Within rev-vdW-DF2, SiHCl2 on CH2CHCH2-covered, Si-terminated NiSi2(111) (CH2CHCH2 coverage 5.2 nm⁻²) (slab area 1.15 × 10⁻¹⁴ cm² per cell) (remark: the surface itself rearranges; the layer has a lower arrangement that the search missed; the search may have missed a lower arrangement of the layer) is found to have a shortest adsorbate-surface Si-Si bond length of 2.46 Å, a longest intra-adsorbate Cl-Si bond length of 2.10 Å and a length of the Si–H bond in the adsorbed state of 1.48 Å.